DFT results

HfO2(-111) (monoclinic, hydroxylated, 2.3 terminal OH nm⁻² + 2.3 bridging OH nm⁻²), surface O atom (bonded to H and Hf, and to Al of the adsorbate; 0.1 Å above the adsorbate-free surface's top heavy atom) beside intact adsorbed AlCl3, areal coverage of 0.76 per square nanometer by r2SCAN on r2SCAN+rVV10 geometries -> Bader charge of O (ground state) -1.39 e, Bader charge of O (with the core hole, counting its charge) -0.87 e
α-cristobalite SiO2(101) surface with 4.9 single silanol groups per nm², O atom (in Cl3H2MoO2; bonded to H and Mo; donating an H bond to O; one of 2 alike) of the adsorbed product of the step O-MoOCl3* + H2O → O-MoCl3(OH)2* (earlier: MoOCl4 binds at O-H and loses Cl as HCl), areal coverage of 0.61 per square nanometer by r2SCAN on r2SCAN+rVV10 geometries (remark: the product may have lower forms) -> Bader charge of O (ground state) -1.07 e, Bader charge of O (with the core hole, counting its charge) -0.73 e, adsorbate's gain of Bader electrons with the core hole (which overstates the charge transfer) 0.19, range of the initial-state O 1s shifts over the like atoms (highest less lowest) 0.13 eV
α-Al2O3 (0001) (hydroxylated, bridging OH: 15.3 nm⁻²), surface O atom (bonded to H and 2 Al, and to Hf of the adsorbate; donating 2 H bonds to O; 0.1 Å above the adsorbate-free surface's top heavy atom; one of 2 alike) beside the adsorbed product of the step O-H* + Hf(NEtMe)4 → O-Hf(NEtMe)3* + HNEtMe, areal coverage of 0.73 per square nanometer by r2SCAN on r2SCAN+rVV10 geometries (remark: the product may have lower forms) -> Bader charge of O (ground state) -1.51 e, Bader charge of O (with the core hole, counting its charge) -0.93 e, range of the initial-state O 1s shifts over the like atoms (highest less lowest) 0.28 eV